Calculated properties

| crystal | system | functional | remark | energy relative to the polar form [meV per 4-atom cell] |
|---|---|---|---|---|
| 2D PbSnSSe sheet with the SnS prototype structure, Sn and S on the upper face and Pb and Se on the lower face | in a form with the polar displacement turned along the zigzag axis, on the polar form's lattice | r²SCAN | not checked against measurements | 87.32 |
| 2D GeSe (monolayer, SnS prototype) | at +2% strain along the zigzag axis with the other axis held, in a form that is relaxed from a start with the two planes slid opposite ways, and the metals close together between the chalcogens, on the polar form's lattice | LDA | not checked against measurements; the gap closes, so it's sensitive to the k-mesh | 196.68 |
| SnS-type Janus monolayer Si2SSe having Si–S atoms on the top face and Si–Se atoms on the bottom face | in a form that is relaxed from a start with the two planes slid opposite ways, and the metals close together between the chalcogens, on the polar form's lattice | r²SCAN | not checked against measurements; the gap closes away from the polar form, so it's sensitive to the k-mesh; the gap closes, so it's sensitive to the k-mesh | -381.38 |
| 2D GeS (monolayer, SnS prototype) | at +2% biaxial strain, in a form that is relaxed from a start with the two planes slid opposite ways, and the metals close together between the chalcogens, on the polar form's lattice | LDA | not checked against measurements | 115.90 |